Simulation summary

Within GGA-PBE, cubic CoPd (Fd-3m, No. 227) is found to have a volume of 13 Å³/atom. Within DFT-LDA, tetragonal ordered Cd0.5Zn0.5O (P-4m2, No. 115) (applied [110]–[001] shear of +4.5%) is found to have a computed band gap of 0.0 eV. Within GGA-PBEsol, tetragonal GaN6Sc4Y (P4mm, No. 99) (under uniaxial strain of -2% in the [001] direction) is found to have a lattice constant a of 3.207 Å, a lattice constant c of 13.40 Å, a density of 5.089 g/cm³, a mean distance to the nearest neighbour of 2.154 Å, a shortest distance from N to its first shell of neighbours of 2.038 Å and a longest distance from N to its first shell of neighbours of 2.431 Å. Within PET-OMAD-S+D3(BJ) (machine-learned potential), cubic GeOs (P2_13, No. 198) is found to have a volume of 14 Å³/atom. Within GGA-PBE, orthorhombic Co3Fe4Pt (Cmmm, No. 65) (under uniaxial strain of +2% in the [010] direction) is found to have a density of states within about 0.2 eV of the Fermi level of 0.997 states/eV per atom, a spin polarisation near the Fermi level of -69.45 %, a largest spin moment on one atom of 2.811 μB, an energy relative to the unstrained cell of 0.957 meV/atom and a uniaxial stress, positive in tension of 1.031 GPa. hexagonal tantalum monocarbide (TaC) (P-62m, No. 189) was studied in r2SCAN+SOC, where its formation energy equals -0.2 eV/atom. Experimentally, TaC (Fm-3m) has a formation enthalpy of -146.4 kJ/mol, or -0.7587 eV/atom (single crystal, 298 K). tetragonal CoFe2Pt (P4mm, No. 99) was studied in GGA-PBEsol, where its formation energy equals -0.1 eV/atom. Within MACE-MPA-0 (machine-learned potential), monoclinic Cd2MoO8W (P2, No. 3) (under uniaxial strain of -2.4% in the [001] direction) is found to have an energy relative to the unstrained cell of 3.149 meV/atom and a uniaxial stress, positive in tension of -3.089 GPa. Within GGA-PBE, orthorhombic Hf2NiRu (Cmmm, No. 65) is found to have a density of 12.91 g/cm³ and a mean distance to the nearest neighbour of 2.746 Å. monoclinic iron(II) chloride (FeCl2) (C2/m, No. 12) (under uniaxial strain of +1% in the [010] direction) was studied in rev-vdW-DF2 (remark: not the ground state), where its longest distance from Cl to its first shell of neighbours equals 2.457 Å. rhombohedral ordered Ga0.5Al0.5N (R3m, No. 160) ((11-20) in-plane biaxial strain of +1%) was studied in PET-MAD-S 1.6 (machine-learned potential) (remark: without LO-TO splitting), where its highest zone-center phonon frequency equals 704 cm-1. TiO2 (P3221) (-0.75% biaxial strain in the (0001) plane) was studied in DFT-LDA, where its computed band gap equals 3.6 eV. In experiments on unstrained TiO2 (anatase, I41/amd), the band gap is 3.23 eV. rhombohedral Co3Fe4 (R3, No. 146) (at a pressure of 10 GPa) was studied in GGA-PBE, where its volume equals 11 Å³/atom. Within r²SCAN, monoclinic C2Ni6ScTe2 (Pm, No. 6) is found to have a density of states within about 0.4 eV of the Fermi level of 0.524 states/eV per atom. Within HSE06@PBE, CdZn2Te3 (P3m1) is found to have a computed smallest direct gap of 1.704 eV. trigonal GeS3SeSn (P3m1, No. 156) was studied in r2SCAN+D3(BJ), where its formation energy equals -0.4 eV/atom. MnP-type platinum silicide was studied in GGA-PBE, where its elastic Debye temperature equals 318.4 K. Within HSE06@PBE, trigonal CdS3Se3Zn5 (P3m1, No. 156) (applied [1-100]–[11-20] shear of +0.75%) is found to have a computed band gap of 2.1 eV. Within r2SCAN+D3(BJ), trigonal GeSSe3Sn (P3m1, No. 156) ((0001) in-plane biaxial strain of -0.8%) is found to have a volume of 24 Å³/atom. cubic Ag2Li (Fd-3m, No. 227) ((001) in-plane biaxial strain of +2%) was studied in GGA-PBE, where its computed band gap equals 0.0 eV. trigonal As2Ga3P (P3m1, No. 156) (under uniaxial strain of -1% in the [1-100] direction) was studied in GGA-PBEsol, where its volume equals 22 Å³/atom. Within PET-OMat-S (machine-learned potential), hexagonal ordered Hf0.5Ti0.5N (P-6m2, No. 187) is found to have a lowest optical phonon at the zone centre (negative if imaginary) of 167.7 cm⁻¹. orthorhombic As2Ga2InSb (Imm2, No. 44) was studied in PET-OMat-S (machine-learned potential), where its bulk modulus equals 49 GPa. Within r²SCAN, AgAu2Sn (F-43m) is found to have a density of states within about 0.2 eV of the Fermi level of 0.273 states/eV per atom and a mean Fermi velocity of 9.770 10⁵ m/s. Within GGA-PBE, trigonal Al2GaNP2 (P3m1, No. 156) (at a pressure of 3 GPa) is found to have a volume of 17 Å³/atom. Within PET-OMAD-S (machine-learned potential), rhombohedral ordered InTe0.5S0.5 (R-3m, No. 166) is found to have an elastic constant C44 of 20.86 GPa, a Poisson's ratio (Hill average) of 0.350, a longitudinal speed of sound in a polycrystal of 3.446 km/s, a transverse speed of sound in a polycrystal of 1.657 km/s and an elastic Debye temperature of 188.7 K. orthorhombic O6SnSr2Ti (Pmm2, No. 25) was studied in GGA-PBEsol, where its formation energy equals -2.8 eV/atom. Within GGA-PBEsol, cubic perovskite yttrium orthoaluminate is found to have a hole mass (harmonic mean over directions) of 0.727 m_e. W2Mo2S7Se (Pm) (-0.8% biaxial strain in the (001) plane) was studied in GFN1-xTB (tight binding) (remark: doubtful: it relaxed to a cell whose proportions differ from the given one's by over 8%), where its hole mass (harmonic mean over directions) equals 0.890 m_e, its energy relative to the unstrained cell equals 1.461 meV/atom and its mean in-plane stress, positive in tension equals -1.699 GPa. A 2D form of MoReS4 (+2.4% in-plane biaxial strain) was studied in WC, where its density of states within about 0.2 eV of the Fermi level equals 0.542 states/eV per atom. Within GGA-PBEsol, cubic zinc chromite (ZnCr2O4) (Fd-3m, No. 227) (FM spin arrangement) is found to have a largest spin moment on one atom of 2.395 μB. cubic AgAuMg2 (Fm-3m, No. 225) ((111) in-plane biaxial strain of +1.5%) was studied in EAM (force field), where its volume equals 20 Å³/atom.